Computed values

orthorhombic VSnO$_4$ (#65) by DFT-PBEsol → total magnetic moment per atom 0.17 Bohr magnetons per atom
cubic Mn$_3$Si (#221) by HISS → total magnetic moment per atom 3.32 Bohr magnetons per atom